Calculated properties

a mean-field microkinetic model on optB88-vdW//rev-vdW-DF2 (worse than guessing on published processes) predicts that thermal ALD of Ir on Ir(111) from Ir(EtCp)(cod), then chd (doses: 10 Pa for 2 s then 100 Pa for 10 s, with 5 s purges, chd: 1,3-cyclohexadiene, cod: 1,5-cyclooctadiene) (remark: this model missed its lab check; the model has no sink for the precursor's carbon, so any that stays limits growth; no growth of Ir, with solid C favoured; that may be false, as this functional puts deposition too far uphill; not yet steady) has a net Ir loading per cycle at T = 200 °C of 0.0053 atoms/nm².
HSE06 on r2SCAN geometries predicts that interstitial In in amorphous Si3N4 (total charge +1, sample mean over the set of cells) (remark: not checked against measurements; a learned potential made the glass; the guest binds to a flaw of the glass in some cells; a lower path may be missing) has a migration barrier over 10 Å from the lowest-energy site of 5.38 eV.
r2SCAN+rVV10 predicts that one Mo atom on free-standing monolayer 1H-WS2 with one W vacancy (remark: this method missed its lab check) has a binding energy at the global-minimum site with respect to the free atom, positive if bound of 13.10 eV, a ΔE at the most stable site vs. bulk Mo of -7.11 eV and a ΔE_min (ref. adatom on pristine sheet) of -12.29 eV.
ωB97M-V//r2SCAN+rVV10 gives the reaction O-H* + MoF6 → O-MoF5* + HF (first ligand exchange) on hydroxylated α-Al2O3 substrate, (0001) face, bridging OH site density 15.3 nm⁻² (surface supercell of 1.37 nm²) (remark: not checked against measurements) an E_ads before reaction (negative = bound) of -0.67 eV, a net reaction energy including product desorption, from separated reactants to separated products of -0.79 eV, an energy of the adsorbed products relative to the separated reactants, before desorption of -1.40 eV and a ΔE_des of the gaseous product of 0.61 eV.
RPBE//rev-vdW-DF2 predicts that Al/Ir-terminated IrAl(110) with adsorbed NO (remark: the same calculation in rev-vdW-DF2 missed its lab check) has an adsorption energy E_ads (negative = bound) of -1.58 eV and a formation energy referenced to gas-phase NH3, H2O and H2 of 2.52 eV.
r2SCAN+rVV10 gives the etch step (*Si)2(*SiCl)Si• + IF5(g) → (*Si)2(*SiCl)SiF + IF4(g) (the dangling bond taking F from IF5) on dimer-reconstructed Si(100)-(2×1) surface with each dimer atom capped by one Cl (cell area 1.18 nm²) a Si-F distance of the newly formed bond in the product of 1.60 angstrom.
r2SCAN+rVV10 predicts that the reaction OMe* → O* + CH3* (ligand's decomposition on a metal; following MeOH → OMe* + H) on bare Mo(110) (1.12 nm² cell) (remark: a structure isn't fully relaxed) has a R(O-C) in the transition-state geometry, bond broken of 1.96 angstrom and a lower bound on the imaginary frequency of the transition state of 678 cm⁻¹.
B2GP-PLYP-D3(BJ)//ωB97X-D3(BJ) gives the gas-phase dissociative ionization e⁻ + GaCl2(NHtBu) → GaCl(NHtBu) + Cl⁺ + 2 e⁻ (remark: not checked against measurements) a thermochemical threshold at 0 K of 17.20 eV.
PBEsol + transition-state theory with r2SCAN vibrations predicts that Al3Sc in Pm-3m (0.2 at.% excess Al) (remark: the same calculation in r2SCAN missed its lab check on diffusion in compounds; a lower path may exist) has an activation energy for net-transport (not tracer) diffusion of Sc at 300 °C of 3.39 eV, a log10 of the mass-transport (non-tracer) diffusion coefficient of Sc in cm²/s at 100 °C of -47.4, a log10 of the mass-transport (non-tracer) diffusion coefficient of Sc in cm²/s at 300 °C of -31.7 and a log10 of the mass-transport (non-tracer) diffusion coefficient of Sc in cm²/s at 400 °C of -27.2.
DFT-r2SCAN gives a Ga atom (bonded to 4 O; 3.98 Å from the defect) at an O vacancy (charge 0; the missing O was bonded to 3 In; nearest metals In at 1.9 Å, In at 2.0 Å, In at 2.1 Å, Zn at 2.9 Å and Ga at 3.4 Å) in melt-quenched amorphous InGaZnO4 (quench rate 3 K/ps) (remark: not checked against measurements; a learned potential made the glass; with the core hole its sign may differ) an initial-state Ga 1s core-level shift (CLS) from the mean Ga binding energy in the defect-free film of 0.20 eV and an initial-state ΔBE(Ga 1s) vs. the same atom without the defect of -0.06 eV.
DFT-r2SCAN gives CSi in P63mc (4H, relaxed (pure) shear in the (11-22)[-1-123] system) a shear stress based on instantaneous area at a shear strain γ of 21% of 30.0 GPa, a shear stress based on instantaneous area at a shear strain γ of 24.5% of 32.6 GPa, a shear stress based on instantaneous area at a shear strain γ of 28% of 34.5 GPa, a shear stress based on instantaneous area at a shear strain γ of 31.5% of 35.5 GPa, a shear stress based on instantaneous area at a shear strain γ of 33.2% of 35.5 GPa and a shear stress based on instantaneous area at a shear strain γ of 34.1% of 35.5 GPa.
ωB97X-D3(BJ) gives gaseous ZrCl4(AsH3)⁺ (doublet, cation of: (arsine)tetrachlorozirconium) a zero-point energy correction of 0.818 eV.
LC-ωPBE-D3(BJ)/SMD//B3LYP-D4 with no outer waters gives the aqueous half-reaction [RuF(OH)3(H2O)2] + H⁺ + e⁻ ⇌ [RuF(OH)2(H2O)3] (remark: the same calculation in ωB97M-V/SMD missed its lab check; the method's mean absolute error on like measurements is 0.44 V) an E°_red (vs. SHE) of 0.63 V.
r2SCAN + Boltzmann transport with a constant mean free path predicts that hexagonal Si2V (relaxed using the r2SCAN functional) (remark: this method missed its lab check; the bands' parts of the mean Hall coefficient nearly cancel, so unequal scattering could change even its sign) has a 295 K Hall concentration (unsigned, from the mean Hall coefficient) of 13.3 ×10²² cm⁻³ and a Hall mobility per nanometre of carrier mean free path (T = 295 K) of 0.267 cm² V⁻¹ s⁻¹.
RPBE//rev-vdW-DF2 gives the dissociation step Al(CH3)(a) → Al(a) + CH3(a) on rhodium (111) (remark: this method puts whole depositions too far uphill) a reaction energy at infinite separation of the adsorbed species of 1.11 eV.
ωB97M-V//ωB97X-D3(BJ) gives gaseous VS (name: vanadium monosulfide) a spin degeneracy of the electronic ground state of 4.